Computed values

rev-vdW-DF2//r2SCAN+rVV10 predicts that the reaction Ru(tmm)(CO)3 → Ru(tmm)(CO)2* + CO (Ru(tmm)(CO)3 = tricarbonyl(trimethylenemethane)ruthenium) on a-SiO$_2$ slab with 4.1 surface OH per nm² (1.45 nm² supercell) (remark: r2SCAN+rVV10 missed its lab check on barriers; one patch of a glass that a learned potential made; the saddle may be that of another motion; the slab has a lower form) has a TS energy relative to separated reactants of 1.09 eV.
ωB97M-V//r2SCAN+rVV10 gives the reaction [CH3O3S]* + HfCp(NMe2)3 → NMe2* + [CH3O3S]Hf(C5H5)(NMe2)2 (HfCp(NMe2)3 = (cyclopentadienyl)tris(dimethylamido)hafnium) at a full inhibitor layer of methanesulfonic acid (bound by MeSO3H + NH2* → CH3SO3* + NH3; 3.4 per nm²), less one molecule per cell, on amorphous Si$_3$N$_4$ with surface densities of 4.3 NH$_2$ and 4.3 NH per nm² (1.16 nm² supercell) (remark: not checked against measurements; a higher saddle may lie on the way; an unconfirmed saddle; its edge-sharing tetrahedra may be unusually reactive; one patch of a glass that a learned potential made; the slab has a lower form) a TS energy relative to separated reactants of 2.01 eV and an E$_a$ from the adsorbed state of 3.13 eV.
PBE0-D3(BJ) on r2SCAN+rVV10 geometries predicts that the reaction B-O + H2 → B-H + H-O of one molecule with one B-O bond in Si$_{28}$B$_6$P$_4$O$_{75}$ model of BPSG with three B and two P for every 14 Si (for cleavage of one typical 1.35 Å bond between the B under attack (bound to 3 O) and the departing O (bound to 1 B and 1 Si, bond angle 142°)) (remark: barely checked against measurements; the glass is a bond-switching model; probably about 0.2 eV too low, to judge by coupled cluster on molecules) has an energy of the transition state with respect to the separated reactants (free molecule and glass) of 2.02 eV and an E$_{TS}$ − E(lowest state of the molecule beside the bond) of 2.14 eV.
r2SCAN+rVV10 gives the reaction Mo(PhEt)2 → C16H19Mo* + H* (by C-H scission, on the surface's metal atoms; Mo(PhEt)2 = bis(ethylbenzene)molybdenum) at a full inhibitor layer of bis(dimethylamino)dimethylsilane (bound by SiMe2(NMe2)2 → SiC4H12N* + C2H6N*; 1.1 per nm²) on clean TiN(100) surface (1.78 nm² supercell) (remark: not checked against measurements; a structure isn't fully relaxed) a TS energy relative to separated reactants of 1.05 eV, a ΔE$_{TS}$, inhibited minus uninhibited surface, each at its best site of 1.12 eV and an energy of the adsorbed products relative to the separated reactants of 0.97 eV.
HSE06-D3(BJ)//r2SCAN+rVV10 with a ωB97M-V cluster correction predicts that the reaction Si-H* + TiBr4 → Si-Br* + TiHBr3 on 2×1-reconstructed Si(100) with both atoms of each dimer terminated by one H apiece (1.18 nm² supercell) (remark: r2SCAN+rVV10 missed its lab check on barriers) has a TS energy relative to separated reactants of 0.40 eV.
HSE06-D3(BJ)//r2SCAN+rVV10 gives the reaction O-H* + AlMe3 → O-AlMe2* + CH4 (AlMe3 = trimethylaluminium) at a full inhibitor layer of (dimethylamino)trimethylsilane (bound by SiMe3(NMe2) + H* → SiC3H9* + C2H7N; 2.7 per nm²) on amorphous Al2O3 with 7.2 OH per nm² (1.11 nm² cell) (remark: not checked against measurements; one patch of a glass that a learned potential made; the slab has a lower form) a TS energy relative to separated reactants of -0.28 eV, an E$_a$ from the adsorbed state of 0.57 eV, a ΔE$_{TS}$, inhibited minus uninhibited surface, each at its best site of 1.16 eV, an energy of the adsorbed products relative to the separated reactants of -2.41 eV and a ΔE$_r$ for non-interacting reactants going to non-interacting products of -2.25 eV.
r2SCAN+rVV10 gives the reaction Ta(NMe2)5 → Ta(NMe2)4* + NMe2* (Ta(NMe2)5 = pentakis(dimethylamido)tantalum) at a full inhibitor layer of acetylacetone (enol) (bound by Hacac → C5H7O2* + ½ H2; 2.5 per nm²) on clean Ru(0001) surface (1.57 nm² supercell) (remark: not checked against measurements; from a constrained structure, not a true saddle; the inhibitors move aside, over an unknown barrier) a TS energy relative to separated reactants of 1.78 eV, an E$_a$ from the adsorbed state of 2.85 eV and a ΔE$_{TS}$, inhibited minus uninhibited surface, each at its best site of 4.10 eV.
ωB97M-V//r2SCAN+rVV10 predicts that the reaction [C2H5O]* + Hf(NMe2)4 → NMe2* + [C2H5O]Hf(NMe2)3 (Hf(NMe2)4 = tetrakis(dimethylamido)hafnium) at a full inhibitor layer of ethanol (bound by EtOH + OH* → C2H5O* + H2O; 5.9 per nm²) on a-HfO$_2$ slab with 6.7 surface OH per nm² (1.19 nm² supercell) (remark: not checked against measurements; from a constrained structure, not a true saddle; one patch of a glass that a learned potential made) has a TS energy relative to separated reactants of 1.32 eV and an E$_a$ from the adsorbed state of 2.29 eV.